Calculated properties

CuCd$_2$GaSe$_4$ (copper cadmium gallium selenide) (I$\bar{4}$) (-3.6% equibiaxial strain in (110), other strain components zero) was studied in HSE06 (remark: without LO-TO splitting), where its highest optical phonon frequency at Γ equals 271 cm-1. CsLuO2 (R-3m) was studied in r2SCAN (remark: without LO-TO splitting), where its highest optical phonon frequency at Γ equals 482 cm-1.